DFT results

Co₃In₂Ge₂ (Immm, orthorhombic)
functional: PET-OMat-S (machine-learned potential)
formation energy: 0.00 eV/atom

Ti2ZnGa (P4/mmm)
functional: DFT (r2SCAN)
formation energy: -0.38 eV/atom

Sr₃Ca₃Pt₃AgAu₂ (C2, monoclinic)
functional: DFT (PBEsol)
formation energy: -0.68 eV/atom

Al₂Si₂O₇ (C2/m, monoclinic)
functional: optB88-vdW
formation energy: -3.12 eV/atom
observed: Al2Si2O7 (phase not stated): formation enthalpy = -767.5 kcal/mol (298 K)

LaInAlSn (Pmmm, orthorhombic)
functional: DFT (r2SCAN)
formation energy: -0.47 eV/atom

cubic Heusler Mn₃Ga
functional: SevenNet-l3i5 (machine-learned potential)
remark: not the ground state
formation energy: -0.02 eV/atom

CoSn (P6₃/mmc, hexagonal)
functional: hybrid DFT (HSE06)
formation energy: 0.32 eV/atom
observed: CoSn (P6/mmm): formation enthalpy = -30.1 kJ/mol (298 K)

Ru₂Ni₃Ag (P4/mmm, tetragonal)
functional: DFT (PBEsol)
formation energy: 0.18 eV/atom

BaCdGaGe₂ (I4̄m2, tetragonal)
functional: DFT (r2SCAN)
formation energy: -0.37 eV/atom

Sc2Zn (I4/mmm)
functional: OFR2
formation energy: -0.23 eV/atom

BaB₂GeO₆ (R3̄, rhombohedral)
functional: DFT (r2SCAN)
formation energy: -2.57 eV/atom

NbMo₇C₄ (P3m1, trigonal)
functional: DFT (PBEsol)
formation energy: -0.21 eV/atom